First-principles data

When Fe$_{2}$Pt$_{7}$ (space group P$\bar{6}$2m) is calculated with EAM (force field), the bulk modulus is 221 GPa.

We ran EAM (force field) on Pd$_{3}$Co$_{3}$Ni (space group I4mm) and found that its bulk modulus is 177 GPa.